Calculated properties

Calculations on TaVW2 [P4/mmm] (on the lattice of TaNbW2) with r2SCAN yield a basal-plane ρλ of 6.256 10⁻¹⁶ Ω m² and a c-axis resistivity–mean free path product of 6.258 10⁻¹⁶ Ω m².